Calculated properties

r2SCAN meta-GGA gives Zr3Ti6CN2 in C2/m a density of states within about 0.4 eV of the Fermi energy of 0.654 states/eV per atom.
r2SCAN meta-GGA predicts that Si3As4 in Fd-3m has a density of states within about 0.4 eV of the Fermi energy of 0.407 states/eV per atom.
r2SCAN meta-GGA gives monoclinic Fe$_6$Co$_4$NiPt intermetallic in C2/m (remark: doubtful: it relaxed to a cell whose proportions differ from the given one's by over 8%) a density of states within about 0.4 eV of the Fermi energy of 0.743 states/eV per atom, a spin polarisation in the vicinity of the Fermi level of -62.66 % and a largest local spin magnetic moment μ$_{spin}$ of 3.136 μ_B.
SOGGA11 gives orthorhombic Zn$_6$Cu$_2$Ag$_2$LuLa in Imm2 a density of states within about 0.4 eV of the Fermi energy of 0.472 states/eV per atom.